Simulation summary

Crystal	Space group	Method	Result
CCrGaMo	No. 187	r2SCAN	electric field gradient Vzz at Mo 3.06 ×10²¹ V/m²; Mo-site field-gradient asymmetry parameter 0.00; modulus of the molybdenum nuclear quadrupole coupling e²Qq/h 1.63 MHz; highest nuclear quadrupole resonance frequency of molybdenum 0.489 MHz; electric field gradient Vzz at Cr 2.00 ×10²¹ V/m²; Cr-site field-gradient asymmetry parameter 0.00
Cu₂In₉Sr₃	No. 71	r2SCAN	partial DOS of Sr 4d states at EF per eV and Sr atom 0.42; partial DOS of Cu 3d states at EF per eV and Cu atom 0.073; partial DOS of In 5s states at EF per eV and In atom 0.067; partial DOS of In 5p states at EF per eV and In atom 0.27
NbVW₆	No. 65	r2SCAN	stiffness coefficient c11 496 GPa; stiffness coefficient c12 182 GPa; stiffness coefficient c13 184 GPa; stiffness coefficient c22 451 GPa; stiffness coefficient c23 224 GPa; stiffness coefficient c33 448 GPa
Br₈LaPb₂Rb	No. 10	r2SCAN+rVV10	electric field gradient Vzz at Rb 1.24 ×10²¹ V/m²; Rb-site field-gradient asymmetry parameter 0.43; modulus of the rubidium nuclear quadrupole coupling e²Qq/h 3.99 MHz; highest nuclear quadrupole resonance frequency of rubidium 2.06 MHz; electric field gradient Vzz at Pb -7.97 ×10²¹ V/m²; Pb-site field-gradient asymmetry parameter 0.85
NiPtZn₂	No. 225	r2SCAN	Ni 3d orbital occupancy per atom 9.1; centre of gravity of the occupied Ni 3d states with respect to the Fermi energy -1.74 eV; Pt 5d orbital occupancy per atom 9.4; centre of gravity of the occupied Pt 5d states with respect to the Fermi energy -3.86 eV; Zn 3d orbital occupancy per atom 10; centre of gravity of the occupied Zn 3d states with respect to the Fermi energy -7.55 eV
Au₄CdK₂S₄	No. 72	r2SCAN	K 3p orbital occupancy per atom 6.0; normalized first moment of the occupied K 3p projected density of states about the VBM -13.67 eV; Cd 4d orbital occupancy per atom 10; normalized first moment of the occupied Cd 4d projected density of states about the VBM -8.12 eV; Au 5d orbital occupancy per atom 9.6; normalized first moment of the occupied Au 5d projected density of states about the VBM -3.01 eV
BaP₃	No. 14	r2SCAN+rVV10	stiffness coefficient c46 4.2 GPa
CuHO₅STl	No. 11	HSE06	calculated E_gap 3.89 eV
Ba2CuAu6Ge	R-3m	r2SCAN	DOS at EF with SOC 0.44 per eV per atom
Bi₂F₈Rb	No. 12	r2SCAN	atomic volume 15.3 Å3/atom
PtRhTaTi	No. 119	r2SCAN	unscreened free-carrier plasma energy ħω_p 4.75 eV; smallest principal Drude plasma energy ħω_p 4.65 eV; energy of the lowest plasmon mode 13.56 eV; absorptance averaged over the solar spectrum in the opaque limit 41 %; luminous transmittance T_lum for a 10 nm thin film 19 %; spectral width of the indefinite-permittivity range 0.00 eV
Sb₇SnZr₄	No. 6	r2SCAN	Sb 5s orbital occupancy per atom 1.6; centre of gravity of the occupied Sb 5s states with respect to the Fermi energy -9.58 eV; Sb 5p orbital occupancy per atom 3.4; centre of gravity of the occupied Sb 5p states with respect to the Fermi energy -3.16 eV